Computed values

crystal; space group; case; functional; result
1T-CrTe2; -; neutral Cr monovacancy, simulation box of 27 atoms; rev-vdW-DF2; "electronic DOS in a window of about ±0.4 eV centered on the Fermi energy 0.646 states/eV per atom; spin polarization near the Fermi level 33.51 %; net spin magnetisation per cell 18.11 Bohr magnetons; maximum spin magnetic moment on a single atom 2.681 Bohr magnetons"
Nb4AlC2; Cmcm, no. 63; substitutional Sn on the Al site, on 1 of 4 sublattice sites; r2SCAN meta-GGA; electronic DOS in a window of about ±0.4 eV centered on the Fermi energy 0.420 states/eV per atom